Compound	Symmetry	System	Method	Remark	Ionization potential [eV]
(001) SrMgO₂ surface	#62	17.1 Å film	r²SCAN	-	5.78
ordered HfS₀.₇₅Se₁.₂₅	-	freestanding sheet	LDA	-	5.89
(001) BaLa₂HfO₆ surface	#14	4.4 Å film	PBEsol	-	3.21
KO4Cl	-	(001) film, about 7 Å thick, with Se for the outermost O	HSE06@PBE	-	6.43
Sb₂Se₂Te	-	neutral vacant selenium site (3-fold site) in a sheet, under -1.5% of biaxial strain in its plane, 35-atom cell	WC	doubtful	5.09
CdTe	-	(110) film, about 12 Å thick, with S for the outermost Te	PBEsol	-	5.45
CrGaS₂Br₂	#25	freestanding sheet, 2 layers	rev-vdW-DF2	doubtful	6.07
(001) orthorhombic PbF₂ surface	-	3.8 Å film	PBEsol	-	6.66
(112̄0) ordered Ga₀.₅Al₀.₅Sb₀.₂₅As₀.₇₅ surface	#160	4.1 Å film	r²SCAN	-	5.54
(100) TiWO₅ surface	#31	3.8 Å film	r²SCAN	-	7.20
4H-SiC	P63mc	(10-10) surface, 5.4 Å film, hydrogen-capped	revPBE+D3(BJ)	-	5.03
ZnS	-	thin film exposing the (101̄0) face, about 10 Å thick, with O for the outermost S	LDA	-	6.03
(112̄0) PbCdSSe surface	#156	6.1 Å film	rVV10	-	4.99
(111) Cs₂TeI₆ surface	#225	20.1 Å film	PBEsol	-	5.65
WPBr	-	freestanding sheet	HSE06	doubtful	3.50
(100) GeSiN₂O surface	#4	9.7 Å film	revPBE	-	6.59